Calculated properties

When Cd2HgSeTe2 [Cm] (+1.12% shear strain between [001] and [010]) is calculated with DFT (PBEsol) (remark: without LO-TO splitting), the top zone-centre optical mode is 176 1/cm.
We ran WC on L12 PtFe3 [Pm-3m] and found that its total magnetic moment per atom is 2.11 μ_B/atom. In experiments on PtFe3 (Pm-3m), the saturation moment per atom is 2.24 μB (Cu3Au type, 0 K, ordered state).
We ran DFT (PBEsol) on ZnGaPO [Pca2$_1$] (remark: without LO-TO splitting) and found that its top zone-centre optical mode is 481 1/cm.
We ran hybrid DFT (HSE06) on Sb2SiO5 [Cmc21] (remark: doubtful: it relaxed to a cell whose proportions differ from the given one's by over 8%) and found that its computed direct gap E$_g$,dir is 4.429 eV and its hole effective mass m$_h$* harmonically averaged over directions is 3.261 mₑ.
We ran DFT (LDA) on TiPd$_4$ intermetallic [I4/m] (lattice fixed to that of TiCu$_4$) and found that its density of states within about 0.2 eV of the Fermi energy is 0.879 states/eV per atom.
We ran rev-vdW-DF2 on ZrTa2W3 [P4/mmm] (on the lattice of ZrTa2Nb3) and found that its density of states within about 0.2 eV of the Fermi energy is 1.072 states/eV per atom.
When BaSrTi$_2$N$_4$ (barium strontium titanium nitride) [I-4] is calculated with WC (remark: doubtful: it includes the strain energy of another functional's geometry), the ΔH$_f$ is -1.38 eV per atom.
We ran DFT (PBEsol) on Mn$_2$Co$_4$In$_3$Ga$_3$ intermetallic [I4/mmm] and found that its total magnetic moment per atom is 0.42 μ_B/atom.
When Ba3Sr2N2S2 [Cm] is calculated with SevenNet-0+D3(BJ) (machine-learned potential), the average volume per atom is 28.8 Å^3/atom.
We ran DFT (PBEsol) on SrMg$_2$Cu$_2$ intermetallic [I4/mmm] (remark: without LO-TO splitting) and found that its top zone-centre optical mode is 267 1/cm.
When ScPd$_2$Cu intermetallic [I4/mmm] is calculated with rev-vdW-DF2, the density of states within about 0.2 eV of the Fermi energy is 0.320 states/eV per atom and the average Fermi velocity is 6.459 10⁵ m/s.
When CsTlLi$_2$Sn$_2$S$_4$ [Cm] is calculated with MACE-MPA-0 (machine-learned potential), the ΔH$_f$ is -0.81 eV per atom.